First-principles data

When ordered Cd0.5Mg0.25Zn0.25Te (P222_1) is calculated with PBE+D3(BJ) (remark: doubtful: it includes the strain energy of another functional's geometry), the enthalpy of formation is -0.5 eV atom⁻¹.